DFT results

Compound & Symmetry & System & Functional & Hole mass (harmonic mean over directions) [m_e] \\
\hline
ScGe2SbTe5 & P3m1 & +1.5% biaxial strain in the (0001) plane, other dimensions held & GLLB-SC & 0.173 \\